[r2SCAN+rVV10] free-standing ZrO₂ slab (parent phase: polar orthorhombic Pca21, orientation: (001), cation layers: 6), polar axis c, with 3 H2O taken up on each face per 27 Å² cell, faces named by its polarization as cut (remark: not checked against measurements; the film left that phase as it relaxed, and what it became depends on the search): excess stress per surface in the direction of the 5.06 Å cell edge (positive values tensile) = -5.73 N/m, excess in-plane normal force per unit width per face perpendicular to the 5.06 Å cell edge (positive in tension) = -6.71 N/m, excess shear stress abs(σ12) per slab surface (axis 1 along the 5.06 Å lattice vector) = 0.07 N/m